Calculated properties

Mg3Hg3Se5Te (P3m1) / PET-OMat-S (machine-learned potential) / ΔH_f -0.69 eV/atom